First-principles data

## HZO (P2_1), potassium dopant on a zirconium site, an ordered alloy
DD-RSH-CAM results
remark: this charge state isn't settled
shortest K–O separation, defect charge +3: 2.34 Å
K off-site displacement, q = +3: 0.72 Å

## HfSiO4 (I41/amd), K on Hf's site
r2SCAN results
shortest K–O separation, defect charge +1: 2.25 Å
K off-site displacement, q = +1: 0.16 Å
shortest K–O separation, defect charge -2: 2.31 Å
K off-site displacement, q = -2: 0.02 Å
shortest K–O separation, defect charge -3: 2.32 Å
K off-site displacement, q = -3: 0.01 Å